Computed values

Task: estimate the r²SCAN+U result for SrV(BO3)2 in P-1.
Answer: elastic constant C24 23.8 GPa, elastic constant C25 -17.1 GPa, elastic constant C26 -0.3 GPa, elastic constant C34 -1.2 GPa, elastic constant C35 -0.4 GPa and elastic constant C36 -2.6 GPa

Task: estimate the HSE06 result for RbPb₂PuO₆ in R3.
Answer: calculated band gap Eg 2.3 eV

Q: What does HSE06 give for Hg₃Te₂S in Imm2?
A: The calculated band gap Eg is 0.0 eV.

Q: What does r²SCAN give for NbMnRuAl in F-43m?
A: The CIE L* is 78, the colour parameter a* is -3, the CIELAB b* is 5 and the C*ab is 6.